First-principles data

According to ωB97M-V//ωB97X-D3(BJ), the gas-phase dissociation EtCOMe⁺ → CH3CH2CO + CH3⁺ (parent molecule: 2-butanone) (remark: not checked against measurements) has a D(0 K) of 3.95 eV.